Ge₃C (P6₃mc, #186), neutral V_Ge (next to 3 C), 32-atom simulation cell, Ge-rich chemical potentials | DFT (r2SCAN) (remark: doubtful: it includes the strain energy of another functional's geometry) | formation energy: 0.17 eV